First-principles data

When KLaRbTe$_4$Y (#10) ((001) in-plane biaxial strain of +1.6%) is calculated with DFT (PBEsol), the volume per atom is 37.7 Å^3/atom.

When Au$_2$CuPt$_3$ (#164) is calculated with DFT (r2SCAN), the volume per atom is 15.4 Å^3/atom.

When η-N$_2$Ti$_3$ is calculated with MACE-MPA-0 (machine-learned potential), the volume per atom is 11.2 Å^3/atom.

We ran DFT-LDA on CuLiSc$_2$Te$_4$ (#121) and found that its volume per atom is 29.8 Å^3/atom.